Simulation summary

Formula; Symmetry; Case; Functional; Remark; Result
SnGeBiSb3Se8; -; sheet; r²SCAN; doubtful: it includes the strain energy of another functional's geometry; ΔHf -0.26 eV per atom
rhombohedral GaInP2; R3m, rhombohedral; Ge-on-P substitution (next to 1 Ga and 3 In), 6.25% Ge; BLYP; doubtful: the moment doesn't fit the electron count, so bands are partly filled on this k-mesh; "M_tot per cell 0.524 Bohr magnetons; highest spin magnetic moment among all atomic sites 0.105 Bohr magnetons"